DFT results

[r2SCAN] a-In-Ga-O (cation ratio In:Ga = 3:1), O atom (neighbours Ga at 1.81 Å (which has 4 O), Ga at 1.99 Å (5 O), In at 2.10 Å (6 O)), pristine, quenched model 2 (remark: not checked against measurements; a learned potential made the glass): initial-state O 1s binding-energy shift (relative to its element's mean in the defect-free film) = 0.01 eV
[r2SCAN] InGaZnO₄ (amorphous), O atom (bonded to 2 In, 1 Ga and 1 Zn; 3.42 Å from the defect) at an O vacancy holding one H (charge -1; as H on metal; the missing O was bonded to 3 In and 1 Ga; nearest metals Ga at 1.5 Å, Zn at 1.9 Å, Ga at 2.2 Å, Zn at 3.2 Å and Ga at 3.3 Å) (remark: not checked against measurements; a learned potential made the glass; metals trap two of the electrons, and in HSE06 such forms are almost never as stable as charge +1; without the cell's charged background, about 0.2 eV higher per unit of positive charge; with the core hole its sign may differ): initial-state O 1s binding-energy shift (relative to its element's mean in the defect-free film) = -0.55 eV, initial-state O 1s binding-energy shift (relative to the same atom without the defect) = -0.12 eV